First-principles data

At the PBE level, BaSrMgReO6 in F-43m (-0.75% uniaxial strain along [001]) shows a net moment of 0.10 μB per atom.
According to r2SCAN, B2 NiMn has a net moment of 2.38 μB per atom.
At the PBE+U level, a free-standing 2D crystal of chromium oxybromide (-3% equibiaxial in-plane strain) shows a net moment of 1.00 μB per atom.
According to PBE, a free-standing 2D crystal of VMoSe4 has a net moment of 0.14 μB per atom.
At the PBE+U level, Li4Cu2Mn2O7 in C2/m, monoclinic shows a net moment of 0.50 μB per atom.
According to WC, Pb2RuSnO6 in C2/m, monoclinic has a net moment of 0.20 μB per atom.
In the lab, unstrained Ni (fcc, Fm-3m) shows a saturation moment per atom of 0.6 μB. According to PBE, hcp nickel in P63/mmc, hexagonal (-0.8% equibiaxial strain in (11-20)) has a net moment of 0.64 μB per atom.
According to WC, CoPt2Ni in P3m1, trigonal (+3% (0001) biaxial strain, out-of-plane dimension fixed) has a net moment of 0.83 μB per atom.
According to HSE06, Sr3VMnO8 in R3m, rhombohedral (+3% equibiaxial strain in (0001)) has a net moment of 0.15 μB per atom.
At the r2SCAN level, FePtO3 in Cmcm, orthorhombic (pressurized to 4 GPa) shows a net moment of 0.80 μB per atom.
At the LDA level, TiTaCo6 in P4/mmm, tetragonal (+4.5% (100) biaxial strain, out-of-plane dimension fixed) shows a net moment of 0.55 μB per atom.
At the PBE+U level, Eu2Ag5Al5 in Pmmm, orthorhombic shows a net moment of 0.00 μB per atom.
At the PBE level, CdMnTe2 in C2/m, monoclinic shows a net moment of 0.00 μB per atom.
According to LAK, Co2PdPtCu4 in P4mm, tetragonal (pressurized to 5 GPa) has a net moment of 0.51 μB per atom.
According to r²SCAN+rVV10, maricite sodium manganese phosphate (-0.5% equibiaxial strain in (100)) (remark: not the ground state) has a net moment of 0.71 μB per atom.
According to PBEsol, sarcopside-type Ni3P2O8 has a net moment of 0.46 μB per atom.
According to PBE, MnFe3B4 in Pm, monoclinic (+2% (001) biaxial strain, out-of-plane dimension fixed) has a net moment of 0.69 μB per atom.
At the PBE level, NiCrO4 in Pnma shows a net moment of 0.33 μB per atom.
According to PBE, TiVS4 in P-3m1, trigonal (with the lattice vectors of HfVS4) has a net moment of 0.17 μB per atom.
According to revPBE, manganese sulfide in P63/mmc, hexagonal (remark: not the ground state; doubtful: it relaxed to a cell whose proportions differ from the given one's by over 8%) has a net moment of 2.25 μB per atom.
According to BLYP, HfVTi2O8 in P422, tetragonal has a net moment of 0.08 μB per atom.
At the revPBE level, FeCoNi2 in Pmmm, orthorhombic (-1% equibiaxial strain in (001)) shows a net moment of 1.40 μB per atom.
According to LDA+U, Ca3VSe4 in Pm-3m, cubic has a net moment of 0.00 μB per atom.
At the rSCAN level, Mn2SeTe in P2/m (+3% uniaxial strain along [001]) shows a net moment of 0.00 μB per atom.
According to PBE, copper selenate in Cmcm, orthorhombic has a net moment of 0.17 μB per atom.
According to PBE+U, Li2Cr3VO8 in C2/m, monoclinic has a net moment of 0.21 μB per atom.
According to LDA, Cu2CoSnS4 in Fmm2 has a net moment of 0.00 μB per atom.
At the PW91 level, vanadium monoselenide in Fm-3m, cubic (initial structure: R-3m) (remark: not the ground state) shows a net moment of 1.35 μB per atom.
At the PBEsol level, Ag2Ni3SbO8 in R-3m, rhombohedral (pressurized to 4 GPa) shows a net moment of 0.21 μB per atom.
When unstrained Fe0.25Ni0.75 (Pm-3m) is measured, the saturation moment per atom is 1.22 μB (single crystal, 300 K, atomically ordered, volume magnetization). According to PBEsol, Ni3Fe in R-3m (+1% biaxial strain in the (11-20) plane) has a net moment of 1.08 μB per atom.
At the LDA (VWN) level, Ba2SnRuO6 in Fm-3m shows a net moment of 0.21 μB per atom.
As measured, unstrained CoFe (Pm-3m) has a saturation moment per atom of 2.4 μB (nearly complete atomic order). According to LDA, B2 CoFe in Pm-3m (+1.6% uniaxial strain along [001]) has a net moment of 2.13 μB per atom.